1. Pb3CdSeTe3(0 1 0) slab [#38], thickness t = 17.6 Å: r2SCAN ionization energy 4.75 eV
2. Rb2CdF2Cl2, film, in (100) orientation,, ~9 Å thick, indexed on the ordered crystal's axes, outermost Cd replaced by Zn: HSE06 calculated band gap 5.35 eV
3. In2PSb [P3m1], Ge substituting for P, 1 in 9: PBEsol substitution energy 0.55 eV
4. Ti3Ni4 [#148], zirconium atom occupying a nickel lattice site (ZrNi) (8-fold site), x_Zr = 12.5%: PBEsol+DMFT largest lasting moment of a d shell in the paramagnet 0.134 μB, largest instantaneous moment of a d shell 1.642 μB
5. Co4NiAl5(1 1 0) slab [#123], thickness t = 4.0 Å: HSEsol density of states within about 0.2 eV of the Fermi level 0.430 states/eV per atom
6. LaZnGa3 [#2], neutral zinc vacancy (VZn), 30 atoms per supercell: PBEsol density of states within about 0.4 eV of the Fermi level 0.339 states/eV per atom
7. HgZn2Se3 [#9]: r2SCAN mean electron effective mass 0.08 m_e
8. Ni2Sn3, film, in (0001) orientation,, ~11 Å thick, outermost Ni replaced by Co: HSE12 calculated band gap 0.00 eV
9. Zr4AlAs [#124], neutral nitrogen interstitial (N(i)), 24-atom supercell, elemental reference states: revTPSS (remark: doubtful: it includes the strain energy of another functional's geometry) formation energy -1.71 eV
10. Ta4FePt [P4/mcc], neutral Pt vacancy, 24-atom cell: BEEF-vdW density of states within about 0.4 eV of the Fermi level 1.022 states/eV per atom
11. Zr3TiNb3N8 [#166], neutral nitrogen vacancy (VN) (6-fold site), 30 atoms per supercell: r2SCAN mean outward shift of the defect site's first shell of neighbours 0.013 Å, largest shift of a host atom 0.115 Å
12. InGaAlN3 [#9], mercury atom occupying an indium lattice site (HgIn), 1 out of 6: PET-OMat-S (machine-learned potential) substitution energy 2.71 eV
13. L10 NiPt [#123]: PBEsol+DMFT largest lasting moment of a d shell in the paramagnet 0.325 μB, largest instantaneous moment of a d shell 1.066 μB
14. Co2Pt2Ni3 [#2]: HSE06 net magnetic moment 1.06 μB/atom
15. Ta2V2CN3(11-20) slab [#156], thickness t = 6.2 Å: PET-OMat-S (machine-learned potential) surface energy 1.36 J/m2
16. Zr3MoAl2N2 [P3m1]: r2SCAN lattice constant a 3.199 Å, lattice constant c 14.03 Å